First-principles data

zinc telluride (ZnTe) in No. 59, (010) surface plane, t_film = 13.2 Å; DFT (PBEsol); ionization potential 5.06 eV [experimental value: ZnTe (F-43m): ionisation energy 5.79 eV]
CrISe in No. 59, atomically thin sheet, 3-layer slab; r²SCAN+rVV10; ionization potential 5.74 eV